Computed values

1. dissociative electron attachment to gas-phase Se(SiH3) giving SiH3⁻ and Se: ωB97M-V//ωB97X-D3(BJ) (remark: not checked against measurements) thermochemical threshold energy at 0 K 1.74 eV